{"compound": "orthorhombic Cd2HgCl6", "space_group": "#71", "method": "optB86b-vdW", "electron effective mass [m_e]": 0.34}
{"compound": "Zr2As3PS12", "space_group": "Pm", "system": "+2.25% shear strain between [001] and [010]", "method": "GGA-PBE", "electron effective mass [m_e]": 0.85}
{"compound": "monoclinic YInGa4Al2N8", "space_group": "#6", "system": "uniaxially strained by -2.4% along [100]", "method": "GLLB-SC", "electron effective mass [m_e]": 0.23}
{"compound": "hexagonal In2GaAlO6", "space_group": "#187", "system": "uniaxially strained by +0.8% along [0001]", "method": "PBEsol+D3(BJ)", "electron effective mass [m_e]": 0.21}
{"compound": "half-Heusler TiPtGe", "space_group": "F-43m", "system": "+0.8% biaxial strain in the (001) plane", "method": "GGA-PBEsol", "remark": "doubtful", "electron effective mass [m_e]": 0.53}
{"compound": "Cu2ClBr", "space_group": "P3m1", "method": "GGA-PBE", "electron effective mass [m_e]": 0.17}
{"compound": "rhombohedral Cs2ClBr", "space_group": "#166", "method": "TPSS", "electron effective mass [m_e]": 0.42}
{"compound": "SrGa2TiO6", "space_group": "R32", "system": "on the lattice of SrAl2TiO6", "method": "LDA", "electron effective mass [m_e]": 1.12}
{"compound": "orthorhombic Li3Ag2F5", "space_group": "#71", "system": "under biaxial strain of +1.6% in the (001) plane", "method": "PBEsol+D3(BJ)", "electron effective mass [m_e]": 0.86}
{"compound": "orthorhombic K2Zn3P2Br2", "space_group": "#46", "system": "strained +3% in shear between [001] and [100]", "method": "RPBE", "electron effective mass [m_e]": 0.29}
{"compound": "orthorhombic Sc3Al2N5", "space_group": "#71", "method": "GGA-PBEsol", "electron effective mass [m_e]": 0.31}
{"compound": "Cs4H4Se3SO16", "space_group": "P1", "system": "+6.75% shear strain between [100] and [010]", "method": "GGA-PBEsol", "electron effective mass [m_e]": 0.75}
{"compound": "trigonal Mo2S3Se", "space_group": "#156", "system": "uniaxially strained by +1.2% along [1-100]", "method": "PBE+D3(BJ)", "remark": "doubtful", "electron effective mass [m_e]": 0.61}
{"compound": "cubic potassium niobate", "space_group": "#221", "system": "in the RbNbO3 lattice", "method": "WC", "electron effective mass [m_e]": 0.38}
{"compound": "hexagonal Ga2AlN3", "space_group": "#186", "method": "GGA-PBEsol", "electron effective mass [m_e]": 0.21}
{"compound": "rhombohedral InAlO3", "space_group": "#146", "system": "under biaxial strain of +1.5% in the (0001) plane", "method": "GLLB-SC", "electron effective mass [m_e]": 0.34}
{"compound": "GeSiO4", "space_group": "Cm", "system": "-3% biaxial strain in the (100) plane", "method": "GGA-PBEsol", "electron effective mass [m_e]": 0.66}
{"compound": "scheelite-type silver pertechnetate", "system": "at a pressure of 3 GPa", "method": "GGA-PBE", "electron effective mass [m_e]": 1.03}
{"compound": "SnSi4C5", "space_group": "I-4m2", "system": "-3% biaxial strain in the (100) plane", "method": "GGA-PBEsol", "electron effective mass [m_e]": 0.37}
{"compound": "rhombohedral Mg2LaSbO6", "space_group": "#148", "method": "GGA-PBE", "electron effective mass [m_e]": 0.46}
{"compound": "monoclinic indium monoselenide", "space_group": "#12", "experiment": "InSe (phase not stated): electron mass = 0.143 m_e", "method": "rSCAN", "electron effective mass [m_e]": 0.21}
{"compound": "monoclinic SnSi5C6", "space_group": "#8", "system": "under biaxial strain of +1.2% in the (001) plane", "method": "r²SCAN", "remark": "doubtful", "electron effective mass [m_e]": 0.30}
{"compound": "fluorite titanium dioxide", "experiment": "TiO2 (anatase, I41/amd): electron mass = 1 m_e (single crystal)", "method": "r²SCAN", "electron effective mass [m_e]": 0.83}
{"compound": "tetragonal MgHgI4", "space_group": "#115", "method": "PBE+D3(BJ)", "electron effective mass [m_e]": 0.33}